First-principles data

[r2SCAN+rVV10] (110) Zr14NbAg2Hg2Sn surface (#84): γ_surf = 2.04 J/m^2
[r2SCAN meta-GGA] NbWC2 (#194): net magnetization = 0.00 Bohr magnetons per atom
[r2SCAN meta-GGA] CaScGaSiO6 (#14): average volume per atom = 11.9 Å³ per atom
[DD-r2SCANH with spin-orbit coupling] RbLiHfS3 (#63): computed bandgap = 3.03 eV